1. amorphous SiO2 with a surface OH density of 4.1 nm⁻², reaction O-H* + O-B(NMe2)2* → (O)2B(NMe2)* + HNMe2 (later ligand exchange; following O-H* + B(NMe2)3 → O-B(NMe2)2* + HNMe2; the grafted B is bonded to one O of the surface), slab area 1.45 nm² per cell: r²SCAN+rVV10 (remark: one patch of a glass that a learned potential made) slab HOMO energy vs. vacuum before reaction -5.26 eV, slab LUMO energy relative to vacuum before the reaction step -1.63 eV, Δμz per cell at the TS relative to the surface before reaction (z along the outward normal) 0.71 e Å